Relaxed structures from a DFT study of these cases:
- tetrakis(dimethylamido)titanium adsorbed on a full inhibitor layer of acetylacetone (enol) (bound by Hacac + OH* → C5H7O2* + H2O; 2.0 per nm²) on amorphous TiO2 with 4.1 OH per nm²
- the reaction [C5H7O2]* + Ti(NMe2)4 → NMe2* + [C5H7O2]Ti(NMe2)3* (Ti(NMe2)4 = tetrakis(dimethylamido)titanium) at a full inhibitor layer of acetylacetone (enol) (bound by Hacac + OH* → C5H7O2* + H2O; 2.0 per nm²) on amorphous TiO2 with 4.1 OH per nm²
- the reaction O-H* + Ti(NMe2)4 → O-Ti(NMe2)3* + HNMe2 (Ti(NMe2)4 = tetrakis(dimethylamido)titanium) at a full inhibitor layer of acetylacetone (enol) (bound by Hacac + OH* → C5H7O2* + H2O; 2.0 per nm²) on amorphous TiO2 with 4.1 OH per nm²
- tetrakis(dimethylamido)titanium adsorbed on a full inhibitor layer of acetylacetone (enol) (bound by Hacac + OH* → C5H7O2* + H2O; 2.0 per nm²), less one molecule per cell, on amorphous TiO2 with 4.1 OH per nm²
- the reaction O-H* + Ti(NMe2)4 → O-Ti(NMe2)3* + HNMe2 (Ti(NMe2)4 = tetrakis(dimethylamido)titanium) at a full inhibitor layer of acetylacetone (enol) (bound by Hacac + OH* → C5H7O2* + H2O; 2.0 per nm²), less one molecule per cell, on amorphous TiO2 with 4.1 OH per nm²
- the reaction [C5H7O2]* + Ti(NMe2)4 → NMe2* + [C5H7O2]Ti(NMe2)3* (Ti(NMe2)4 = tetrakis(dimethylamido)titanium) at a full inhibitor layer of acetylacetone (enol) (bound by Hacac + OH* → C5H7O2* + H2O; 2.0 per nm²), less one molecule per cell, on amorphous TiO2 with 4.1 OH per nm²

They can include metastable forms and reference structures, such as a clean host or a free molecule. Learned potentials proposed many of the starting structures, and made any amorphous part.

A slab (C18H42N4O77Ti37), relaxed in r2SCAN+rVV10 with the first 47 atoms held:
178
Lattice="13 0 0 -6.5 11.2583 0 0 0 30" pbc="T T F"
O 7.145 3.862 6
O -3.152 5.491 6.403
O 4.19 3.112 6.476
O 3.922 0.177 6.751
Ti 8.773 4.061 6.781
O -2.293 8.465 6.923
O 9.6 2.466 7.042
Ti 5.65 3.967 7.07
Ti -2.344 6.75 7.475
Ti 3.905 1.723 7.724
O 5.365 5.664 7.66
Ti -2.189 10.043 7.885
O -0.652 6.258 7.987
Ti 9.406 1.253 8.396
O 8.118 4.448 8.43
O 4.618 8.38 8.356
O 4.009 11.092 8.418
O 5.609 2.754 8.466
O 7.615 0.843 8.588
O 2.293 1.978 8.579
O -0.467 9.516 8.633
O -3.709 9.711 8.83
Ti 5.281 6.845 9.042
O 4.681 0.531 9.054
O -3.212 6.684 9.059
O 7.301 7.459 9.077
O 1.489 4.777 9.332
O 6.505 10.214 9.357
Ti 4.756 9.804 9.48
Ti 6.247 1.338 9.596
Ti 8.244 5.801 9.605
Ti 0.101 5.889 9.558
Ti -5.105 9.102 9.731
O 9.809 2.031 9.945
O 3.756 6.204 9.909
Ti 1.299 1.832 10.098
Ti 0.307 9.35 10.187
O 2.165 9.78 10.227
O -0.526 1.768 10.281
O 6.402 5.481 10.282
O 0.693 7.411 10.531
Ti 2.87 4.807 10.566
O -1.097 5.112 10.661
O 4.293 3.589 10.766
O 5.373 8.192 10.752
O -0.17 11.157 10.923
O 1.778 0.325 10.963
O 6.776 2.567 11.079
Ti 10.993 1.44 11.208
O 8.893 5.043 11.158
O 1.802 3.083 11.349
O -1.408 8.999 11.262
O 4.377 10.745 11.256
Ti 5.806 4.262 11.441
O -4.407 8.787 11.445
Ti -2.456 4.965 11.831
Ti 2.69 10.121 11.952
O 1.946 5.516 12.108
O 8.762 0.709 12.163
O 10.678 3.078 12.154
O 4.665 5.577 12.332
Ti 1.502 7.3 12.302
O 3.112 8.121 12.341
Ti -2.848 8.593 12.341
Ti 5.082 7.517 12.376
O 0.923 9.336 12.405
O -2.47 6.782 12.511
Ti -0.741 10.38 12.631
Ti 2.156 0.094 12.735
Ti 7.444 1.813 12.666
O -2.696 10.613 12.775
O 6.8 6.955 12.979
O 11.922 1.247 13.099
Ti 1.886 3.415 13.216
O 6.315 3.908 13.332
O 5.51 9.006 13.396
O 6.255 0.711 13.481
O 2.194 1.666 13.593
O -5.53 10.368 13.694
O -2.156 4.796 13.778
Ti -1.439 3.014 13.87
O 0.499 6.862 13.9
O -1.17 9.051 13.92
O 0.29 3.673 14.001
H 0.254 5.926 13.998
Ti 7.272 8.346 14.006
O 3.484 10.457 13.976
Ti 5.473 10.846 13.983
O 8.361 2.604 14.107
O -3.809 8.176 14.073
O 3.259 4.057 14.241
Ti 4.777 5.01 14.155
Ti -2.941 6.453 14.414
O 4.422 6.778 14.536
H 7.123 0.335 14.924
Ti 7.468 4.172 15.036
O 8.554 5.581 15.017
O 1.372 8.97 15.171
Ti -0.331 8.198 15.301
O 10.752 2.5 15.383
O 7.868 0.333 15.559
O -1.722 6.93 15.595
Ti 2.724 10.041 15.564
O 5.672 11.109 15.64
O 5.899 4.801 15.661
O 6.629 8.022 15.653
H -3.668 11.041 15.739
Ti 9.049 1.878 15.756
H 1.767 1.157 16.096
Ti 4.945 7.426 16.198
O 3.892 8.83 16.434
C 2.318 0.327 16.536
O 8.106 3.163 16.533
H 10.844 0.29 16.617
O -0.873 9.646 16.565
H -5.892 10.494 16.599
H 3.789 3.148 16.744
H -3.959 8.982 16.727
O 9.865 0.347 16.758
O 3.791 5.914 16.944
H 5.69 0.86 17.116
H -0.527 1.827 17.056
H 0.252 3.4 17.05
O 0.485 7.364 17.06
H 3.075 0.707 17.224
H 2.296 3.918 17.234
N -5.111 10.685 17.254
C -0.168 10.125 17.521
C 3.311 3.7 17.561
C -4.433 9.418 17.61
C -0.304 2.701 17.688
C 4.082 4.966 17.738
H -1.263 3.168 17.942
C 5.977 0.252 17.974
O 5.838 7.165 18.009
C 1.014 8.02 17.993
H 7.84 8.706 17.998
C 0.832 9.412 18.175
H -3.661 9.617 18.355
H 6.807 0.729 18.494
H 3.308 3.08 18.456
H 4.191 9.601 18.628
H 5.125 0.196 18.657
C 5.083 5.054 18.712
H 1.752 6.211 18.839
C 5.898 6.175 18.814
H 2.905 7.55 18.84
Ti 0.445 0.447 18.922
N 0.447 2.311 18.871
C 1.856 7.281 18.992
H 5.874 9.324 19.029
H 1.347 9.891 18.998
H 9.695 0.606 19.173
N 11.695 0.026 19.404
H 1.269 4.185 19.358
H 5.24 4.221 19.383
H 7.926 6.266 19.412
C 4.97 9.856 19.354
H 3.061 0.903 19.462
C 10.549 0.788 19.835
H 10.777 1.854 19.822
C 0.693 3.371 19.812
C 6.941 6.278 19.885
H 1.582 7.55 20.013
H -0.251 3.805 20.17
H 4.692 9.456 20.342
C 2.845 0.374 20.396
H 6.842 7.236 20.402
N -5.046 11.234 20.447
H -2.979 10.767 20.454
H 6.879 5.464 20.604
H 1.246 2.991 20.671
H 10.264 0.506 20.859
H 3.1 1.053 21.223
H 6.551 10.304 21.681
C -5.393 10.573 21.681
H -4.8 9.658 21.824
H -5.203 11.222 22.547

A slab (C18H42N4O77Ti37), relaxed in r2SCAN+rVV10 with the first 47 atoms held:
178
Lattice="13 0 0 -6.5 11.2583 0 0 0 30" pbc="T T F"
O 7.145 3.862 6
O -3.152 5.491 6.403
O 4.19 3.112 6.476
O 3.922 0.177 6.751
Ti 8.773 4.061 6.781
O -2.293 8.465 6.923
O 9.6 2.466 7.042
Ti 5.65 3.967 7.07
Ti -2.344 6.75 7.475
Ti 3.905 1.723 7.724
O 5.365 5.664 7.66
Ti -2.189 10.043 7.885
O -0.652 6.258 7.987
Ti 9.406 1.253 8.396
O 8.118 4.448 8.43
O 4.618 8.38 8.356
O 4.009 11.092 8.418
O 5.609 2.754 8.466
O 7.615 0.843 8.588
O 2.293 1.978 8.579
O -0.467 9.516 8.633
O -3.709 9.711 8.83
Ti 5.281 6.845 9.042
O 4.681 0.531 9.054
O -3.212 6.684 9.059
O 7.301 7.459 9.077
O 1.489 4.777 9.332
O 6.505 10.214 9.357
Ti 4.756 9.804 9.48
Ti 6.247 1.338 9.596
Ti 8.244 5.801 9.605
Ti 0.101 5.889 9.558
Ti -5.105 9.102 9.731
O 9.809 2.031 9.945
O 3.756 6.204 9.909
Ti 1.299 1.832 10.098
Ti 0.307 9.35 10.187
O 2.165 9.78 10.227
O -0.526 1.768 10.281
O 6.402 5.481 10.282
O 0.693 7.411 10.531
Ti 2.87 4.807 10.566
O -1.097 5.112 10.661
O 4.293 3.589 10.766
O 5.373 8.192 10.752
O -0.17 11.157 10.923
O 1.778 0.325 10.963
O 6.78 2.567 11.089
Ti 10.989 1.438 11.199
O 8.904 5.041 11.157
O 1.804 3.083 11.346
O -1.402 8.992 11.251
O 4.384 10.744 11.269
Ti 5.805 4.258 11.444
O -4.401 8.773 11.441
Ti -2.451 4.961 11.839
Ti 2.671 10.118 11.949
O 1.944 5.519 12.102
O 8.774 0.718 12.168
O 10.701 3.068 12.16
O 4.654 5.572 12.322
Ti 1.503 7.302 12.306
O 3.112 8.132 12.333
Ti -2.832 8.589 12.329
Ti 5.07 7.49 12.358
O 0.928 9.34 12.402
O -2.45 6.773 12.522
Ti -0.744 10.388 12.642
Ti 2.164 0.105 12.737
Ti 7.46 1.825 12.681
O -2.692 10.612 12.753
O 6.79 6.973 12.976
O 11.93 1.211 13.098
Ti 1.884 3.416 13.218
O 6.3 3.925 13.343
O 5.502 9.046 13.316
O 6.27 0.717 13.483
O 2.205 1.672 13.59
O -5.56 10.384 13.659
O -2.188 4.776 13.799
Ti -1.447 3.025 13.89
O 0.537 6.884 13.919
O -1.161 9.053 13.9
Ti 5.427 10.809 13.877
O 0.277 3.673 13.98
H 0.305 5.948 14.04
Ti 7.294 8.373 13.977
O 3.497 10.484 13.996
O 8.368 2.638 14.118
O -3.802 8.183 14.058
O 3.239 4.08 14.246
Ti 4.763 5.026 14.165
Ti -2.935 6.466 14.42
O 4.429 6.816 14.48
H 7.13 0.38 14.926
Ti 7.454 4.21 15.047
O 8.538 5.62 15.011
O 1.382 9.018 15.174
Ti -0.324 8.228 15.329
O 10.783 2.44 15.393
O 7.879 0.38 15.557
O -1.688 6.93 15.575
O 6.583 8.139 15.604
Ti 2.718 10.077 15.608
O 5.882 4.859 15.665
O 5.693 10.986 15.667
Ti 9.045 1.917 15.785
H 1.62 0.09 16.037
H 6.069 10.186 16.075
Ti 4.913 7.438 16.176
O 3.908 8.879 16.443
H 2.838 1.277 16.484
O 8.113 3.224 16.532
O -0.913 9.691 16.506
C 2.375 0.33 16.798
O 9.812 0.385 16.832
H 2.845 3.506 16.799
H -3.355 10.816 16.777
H 10.784 0.374 16.854
O 3.65 6.032 16.85
H -3.513 8.37 16.892
H 5.476 0.916 17.042
O 0.476 7.495 17.1
H 7.895 8.827 17.5
C -0.258 10.236 17.468
H -0.189 0.978 17.563
H 1.712 4.55 17.622
H 0.922 2.325 17.693
C 2.696 4.086 17.715
C 3.743 5.141 17.759
C -4.173 8.325 17.768
C 5.769 0.322 17.909
O 5.807 7.055 17.899
H 8.578 7.269 17.944
C 0.998 8.203 18.009
N 1.785 0.442 18.12
C 0.659 1.363 18.142
C 0.784 9.592 18.132
H 4.879 0.189 18.536
H 6.529 0.849 18.483
H -1.715 8.002 18.531
H 5.993 9.586 18.486
H 2.727 3.418 18.574
C 4.738 5.142 18.737
C 5.71 6.139 18.785
H 2.899 7.683 18.774
N -3.55 8.949 18.917
H 1.269 10.114 18.946
C 1.849 7.526 19.039
H 1.65 6.458 19.054
H 0.326 1.542 19.167
C -2.394 8.214 19.367
H 4.923 10.653 19.414
H 4.729 4.376 19.499
H 7.649 5.733 19.518
C 5.665 9.842 19.495
Ti -4.447 10.501 19.585
H -2.676 7.239 19.797
C 6.724 6.191 19.882
H 5.135 8.96 19.89
H 1.688 7.955 20.028
H 6.955 7.229 20.129
H -1.843 8.774 20.125
H 3.549 1.958 20.15
N 6.781 10.225 20.328
H 6.397 5.645 20.766
N 3.146 0.064 20.908
C 3.76 1.36 21.037
H 4.854 1.283 21.145
H 12.104 0.119 21.65
C 6.345 10.561 21.661
H 3.385 1.901 21.919
H -3.603 9.493 21.91
C -3.098 10.458 22.04
H 5.863 9.705 22.161
H -2.025 10.253 22.167
H -5.817 10.883 22.28
H -3.465 10.896 22.981

A slab (C18H42N4O77Ti37), relaxed in r2SCAN+rVV10 with the first 47 atoms held:
178
Lattice="13 0 0 -6.5 11.2583 0 0 0 30" pbc="T T F"
O 7.145 3.862 6
O -3.152 5.491 6.403
O 4.19 3.112 6.476
O 3.922 0.177 6.751
Ti 8.773 4.061 6.781
O -2.293 8.465 6.923
O 9.6 2.466 7.042
Ti 5.65 3.967 7.07
Ti -2.344 6.75 7.475
Ti 3.905 1.723 7.724
O 5.365 5.664 7.66
Ti -2.189 10.043 7.885
O -0.652 6.258 7.987
Ti 9.406 1.253 8.396
O 8.118 4.448 8.43
O 4.618 8.38 8.356
O 4.009 11.092 8.418
O 5.609 2.754 8.466
O 7.615 0.843 8.588
O 2.293 1.978 8.579
O -0.467 9.516 8.633
O -3.709 9.711 8.83
Ti 5.281 6.845 9.042
O 4.681 0.531 9.054
O -3.212 6.684 9.059
O 7.301 7.459 9.077
O 1.489 4.777 9.332
O 6.505 10.214 9.357
Ti 4.756 9.804 9.48
Ti 6.247 1.338 9.596
Ti 8.244 5.801 9.605
Ti 0.101 5.889 9.558
Ti -5.105 9.102 9.731
O 9.809 2.031 9.945
O 3.756 6.204 9.909
Ti 1.299 1.832 10.098
Ti 0.307 9.35 10.187
O 2.165 9.78 10.227
O -0.526 1.768 10.281
O 6.402 5.481 10.282
O 0.693 7.411 10.531
Ti 2.87 4.807 10.566
O -1.097 5.112 10.661
O 4.293 3.589 10.766
O 5.373 8.192 10.752
O -0.17 11.157 10.923
O 1.778 0.325 10.963
O 6.78 2.566 11.092
Ti 10.989 1.437 11.199
O 8.903 5.037 11.156
O -1.404 8.992 11.247
O 1.804 3.083 11.346
O 4.382 10.744 11.266
Ti 5.805 4.258 11.444
O -4.4 8.782 11.443
Ti -2.452 4.96 11.838
Ti 2.673 10.117 11.947
O 1.945 5.521 12.101
O 8.772 0.717 12.17
O 10.701 3.067 12.16
O 4.657 5.575 12.319
Ti 1.505 7.302 12.305
O 3.113 8.136 12.334
Ti -2.829 8.59 12.33
Ti 5.073 7.493 12.362
O 0.926 9.341 12.4
O -2.455 6.772 12.52
Ti -0.743 10.39 12.64
Ti 2.163 0.101 12.737
Ti 7.46 1.825 12.684
O -2.691 10.616 12.754
O 6.793 6.98 12.976
O 11.928 1.208 13.101
Ti 1.882 3.412 13.217
O 6.298 3.927 13.345
O 5.504 9.054 13.317
O 6.269 0.716 13.485
O 2.202 1.669 13.593
O -5.557 10.387 13.674
O -2.194 4.775 13.798
Ti -1.45 3.025 13.89
O 0.54 6.882 13.919
O -1.169 9.045 13.89
Ti 5.426 10.812 13.893
O 0.274 3.674 13.978
H 0.317 5.945 14.045
Ti 7.294 8.378 13.984
O 3.498 10.492 14.006
O 8.364 2.637 14.122
O -3.804 8.183 14.061
O 3.239 4.08 14.238
Ti 4.763 5.028 14.162
Ti -2.94 6.465 14.419
O 4.434 6.822 14.468
H 7.121 0.385 14.939
O 8.534 5.62 15.013
Ti 7.451 4.211 15.05
O 1.369 9.03 15.167
Ti -0.329 8.224 15.319
O 10.779 2.44 15.393
O 7.869 0.386 15.57
O -1.689 6.923 15.57
O 6.578 8.14 15.611
Ti 2.709 10.079 15.612
O 5.877 4.86 15.665
O 5.7 11.002 15.683
Ti 9.043 1.917 15.791
H 1.554 0.275 16.047
H 6.117 10.227 16.096
Ti 4.906 7.438 16.168
O 3.893 8.875 16.437
O 8.112 3.227 16.537
O -0.934 9.674 16.506
H 2.874 1.204 16.749
H 2.765 3.514 16.722
H -3.535 10.696 16.737
O 9.809 0.383 16.835
O 3.614 6.028 16.802
C 2.285 0.282 16.864
H 10.782 0.367 16.857
H -3.546 8.212 16.923
H 5.44 0.902 17.089
O 0.478 7.486 17.086
H -0.17 1.132 17.533
C -0.289 10.214 17.476
C 2.635 4.081 17.649
H 1.648 4.545 17.584
H 7.852 8.541 17.593
C 3.687 5.131 17.705
C -4.165 8.128 17.827
C 5.705 0.279 17.945
O 5.77 7.021 17.892
H 8.692 7.057 18.03
C 0.99 8.194 18.001
C 0.766 9.581 18.13
N 1.634 0.225 18.158
C 0.591 1.224 18.319
H 0.984 2.243 18.259
H 5.725 9.795 18.417
H 4.79 0.111 18.526
H 2.688 3.405 18.5
H -1.676 7.981 18.527
H 6.436 0.792 18.568
C 4.669 5.114 18.697
H 2.891 7.651 18.746
C 5.652 6.097 18.768
N -3.55 8.827 18.937
C 1.843 7.517 19.029
H 1.241 10.1 18.951
H 1.626 6.453 19.061
H 0.1 1.111 19.289
C -2.336 8.186 19.377
H 4.642 4.34 19.451
H 7.578 5.682 19.524
C 5.467 9.751 19.477
H 4.914 8.812 19.634
Ti -4.589 10.281 19.606
H 4.763 10.575 19.685
C 6.645 6.129 19.883
H -2.54 7.215 19.858
H 1.705 7.962 20.014
H 6.868 7.165 20.15
H -1.798 8.815 20.089
H 3.082 1.833 20.18
N 6.645 9.833 20.308
H 6.302 5.562 20.746
N -3.55 11.159 20.944
C 3.408 1.263 21.051
H 4.507 1.321 21.105
C 6.296 9.731 21.705
H 5.821 8.763 21.939
H -3.514 9.313 21.947
H 3.015 1.755 21.953
H 5.579 10.513 22.004
C -3.165 10.344 22.075
H -2.072 10.303 22.193
H 7.175 9.831 22.343
H -3.586 10.723 23.019

A slab (C10H18O77Ti36), relaxed in r2SCAN+rVV10 with the first 47 atoms held:
141
Lattice="13 0 0 -6.5 11.2583 0 0 0 27.5" pbc="T T F"
O 7.145 3.862 6
O -3.152 5.491 6.403
O 4.19 3.112 6.476
O 3.922 0.177 6.751
Ti 8.773 4.061 6.781
O -2.293 8.465 6.923
O 9.6 2.466 7.042
Ti 5.65 3.967 7.069
Ti -2.344 6.75 7.476
Ti 3.905 1.723 7.724
O 5.365 5.664 7.66
Ti -2.189 10.043 7.885
O -0.652 6.258 7.987
Ti 9.406 1.253 8.396
O 8.118 4.448 8.43
O 4.618 8.38 8.356
O 4.009 11.092 8.418
O 5.609 2.754 8.466
O 7.615 0.843 8.588
O 2.293 1.978 8.579
O -0.467 9.516 8.633
O -3.709 9.711 8.83
Ti 5.281 6.845 9.042
O 4.681 0.531 9.054
O -3.212 6.684 9.059
O 7.301 7.459 9.077
O 1.489 4.777 9.332
O 6.505 10.214 9.357
Ti 4.756 9.804 9.48
Ti 6.247 1.338 9.596
Ti 8.244 5.801 9.605
Ti 0.101 5.889 9.558
Ti -5.105 9.102 9.731
O 9.809 2.031 9.945
O 3.756 6.204 9.909
Ti 1.299 1.832 10.098
Ti 0.307 9.35 10.187
O 2.165 9.78 10.227
O -0.526 1.768 10.281
O 6.402 5.481 10.282
O 0.693 7.411 10.531
Ti 2.87 4.807 10.566
O -1.097 5.112 10.661
O 4.293 3.589 10.766
O 5.373 8.192 10.752
O -0.17 11.157 10.923
O 1.778 0.325 10.963
O 6.778 2.566 11.094
Ti 10.989 1.433 11.198
O 8.901 5.032 11.154
O -1.405 8.991 11.245
O 1.802 3.085 11.345
O 4.381 10.742 11.26
Ti 5.803 4.261 11.444
O -4.399 8.783 11.439
Ti -2.453 4.956 11.835
Ti 2.679 10.111 11.944
O 1.943 5.524 12.098
O 8.779 0.712 12.174
O 10.704 3.061 12.159
O 4.657 5.588 12.312
Ti 1.505 7.304 12.305
O 3.116 8.14 12.335
Ti -2.831 8.587 12.329
Ti 5.08 7.507 12.37
O 0.929 9.34 12.404
O -2.462 6.769 12.515
Ti -0.745 10.384 12.639
Ti 2.161 0.097 12.74
Ti 7.46 1.812 12.677
O -2.693 10.615 12.751
O 6.792 6.985 12.992
O 11.932 1.2 13.109
Ti 1.878 3.409 13.215
O 6.284 3.935 13.347
O 5.513 9.065 13.336
O 6.271 0.706 13.487
O 2.202 1.668 13.59
O -5.544 10.383 13.699
O -2.194 4.773 13.792
Ti -1.453 3.026 13.89
O 0.54 6.887 13.918
O -1.173 9.035 13.878
Ti 5.451 10.824 13.93
O 0.273 3.671 13.983
H 0.313 5.95 14.039
Ti 7.288 8.372 14.018
O 3.513 10.493 14.021
O 8.348 2.634 14.116
O -3.81 8.177 14.061
O 3.233 4.086 14.229
Ti 4.752 5.041 14.153
Ti -2.949 6.461 14.415
O 4.43 6.838 14.461
H 7.116 0.368 14.943
Ti 7.428 4.212 15.045
O 8.527 5.606 15.007
O 1.362 9.025 15.208
Ti -0.343 8.227 15.322
O 10.762 2.449 15.389
O 7.863 0.376 15.576
O -1.699 6.918 15.562
O 6.573 8.119 15.645
Ti 2.717 10.08 15.613
O 5.859 4.88 15.66
O 5.737 11.042 15.717
Ti 9.027 1.918 15.782
H 6.126 10.261 16.144
Ti 4.886 7.426 16.175
O 8.081 3.217 16.531
O 3.902 8.884 16.45
O -0.988 9.693 16.465
H 2.449 3.504 16.639
O 3.463 6.055 16.707
O 9.816 0.388 16.819
H 10.79 0.382 16.818
H 5.83 1.02 17.126
O 0.399 7.498 17.109
H 1.374 4.75 17.246
C 2.277 4.184 17.48
C -0.435 10.207 17.502
C 3.443 5.114 17.561
H 4.465 0.268 17.943
C 5.556 0.297 17.898
O 5.649 6.871 17.9
C 0.843 8.19 18.07
C 0.547 9.558 18.244
H 2.145 3.598 18.387
C 4.455 4.935 18.513
C 5.516 5.824 18.63
H 2.747 7.584 18.747
H 5.962 0.627 18.852
H 7.508 5.324 19.091
H 1.453 6.451 19.145
C 1.709 7.507 19.082
H 0.952 10.062 19.11
H 4.399 4.095 19.19
C 6.601 5.607 19.633
H 1.632 7.975 20.062
H 6.816 6.54 20.155
H 6.355 4.823 20.346

A slab (C10H18O77Ti36), relaxed in r2SCAN+rVV10 with the first 47 atoms held:
141
Lattice="13 0 0 -6.5 11.2583 0 0 0 27.5" pbc="T T F"
O 7.145 3.862 6
O -3.152 5.491 6.403
O 4.19 3.112 6.476
O 3.922 0.177 6.751
Ti 8.773 4.061 6.781
O -2.293 8.465 6.923
O 9.6 2.466 7.042
Ti 5.65 3.967 7.069
Ti -2.344 6.75 7.476
Ti 3.905 1.723 7.724
O 5.365 5.664 7.66
Ti -2.189 10.043 7.885
O -0.652 6.258 7.987
Ti 9.406 1.253 8.396
O 8.118 4.448 8.43
O 4.618 8.38 8.356
O 4.009 11.092 8.418
O 5.609 2.754 8.466
O 7.615 0.843 8.588
O 2.293 1.978 8.579
O -0.467 9.516 8.633
O -3.709 9.711 8.83
Ti 5.281 6.845 9.042
O 4.681 0.531 9.054
O -3.212 6.684 9.059
O 7.301 7.459 9.077
O 1.489 4.777 9.332
O 6.505 10.214 9.357
Ti 4.756 9.804 9.48
Ti 6.247 1.338 9.596
Ti 8.244 5.801 9.605
Ti 0.101 5.889 9.558
Ti -5.105 9.102 9.731
O 9.809 2.031 9.945
O 3.756 6.204 9.909
Ti 1.299 1.832 10.098
Ti 0.307 9.35 10.187
O 2.165 9.78 10.227
O -0.526 1.768 10.281
O 6.402 5.481 10.282
O 0.693 7.411 10.531
Ti 2.87 4.807 10.566
O -1.097 5.112 10.661
O 4.293 3.589 10.766
O 5.373 8.192 10.752
O -0.17 11.157 10.923
O 1.778 0.325 10.963
O 6.779 2.566 11.093
Ti 10.989 1.433 11.198
O 8.902 5.032 11.154
O -1.405 8.992 11.245
O 1.802 3.085 11.344
O 4.38 10.743 11.259
Ti 5.803 4.261 11.444
O -4.399 8.783 11.44
Ti -2.453 4.957 11.836
Ti 2.679 10.111 11.945
O 1.944 5.523 12.1
O 8.777 0.711 12.175
O 10.705 3.061 12.16
O 4.658 5.588 12.312
Ti 1.505 7.304 12.305
O 3.115 8.14 12.336
Ti -2.832 8.588 12.33
Ti 5.08 7.507 12.37
O 0.928 9.34 12.401
O -2.462 6.77 12.515
Ti -0.746 10.386 12.637
Ti 2.161 0.098 12.741
Ti 7.46 1.814 12.678
O -2.693 10.615 12.752
O 6.793 6.985 12.991
O 11.933 1.2 13.108
Ti 1.879 3.412 13.213
O 6.285 3.935 13.347
O 5.514 9.065 13.335
O 6.267 0.709 13.485
O 2.203 1.669 13.588
O -5.544 10.384 13.7
O -2.191 4.774 13.793
Ti -1.452 3.025 13.889
O 0.535 6.881 13.915
O -1.173 9.035 13.88
Ti 5.449 10.824 13.931
O 0.274 3.673 13.981
H 0.306 5.944 14.034
Ti 7.289 8.373 14.017
O 3.516 10.492 14.021
O 8.35 2.636 14.115
O -3.81 8.177 14.061
O 3.236 4.085 14.228
Ti 4.754 5.04 14.153
Ti -2.948 6.462 14.415
O 4.431 6.837 14.461
H 7.119 0.37 14.93
Ti 7.431 4.21 15.046
O 8.529 5.606 15.007
O 1.37 9.015 15.188
Ti -0.339 8.223 15.315
O 10.763 2.447 15.387
O 7.867 0.374 15.563
O -1.7 6.921 15.565
O 6.575 8.117 15.644
Ti 2.714 10.073 15.612
O 5.862 4.88 15.66
O 5.737 11.044 15.719
Ti 9.029 1.915 15.781
H 6.132 10.267 16.146
Ti 4.89 7.425 16.176
O 3.903 8.88 16.448
O 8.084 3.215 16.53
O -0.95 9.699 16.466
H 2.482 3.492 16.638
O 3.477 6.045 16.713
O 9.814 0.386 16.82
H 10.788 0.38 16.818
H 5.52 0.939 16.962
O 0.419 7.494 17.104
H 1.398 4.718 17.27
C 2.311 4.161 17.488
C -0.333 10.232 17.456
C 3.467 5.104 17.567
C 5.7 0.337 17.853
O 5.656 6.882 17.904
C 0.904 8.195 18.037
C 0.666 9.579 18.173
H 4.747 0.243 18.383
H 2.196 3.563 18.39
H 6.418 0.839 18.498
C 4.48 4.936 18.521
C 5.531 5.837 18.639
H 2.803 7.61 18.749
H 1.12 10.098 19.006
H 7.529 5.379 19.115
H 1.515 6.454 19.111
C 1.759 7.513 19.06
H 4.431 4.097 19.199
C 6.612 5.64 19.65
H 1.655 7.974 20.041
H 6.803 6.577 20.176
H 6.377 4.849 20.359
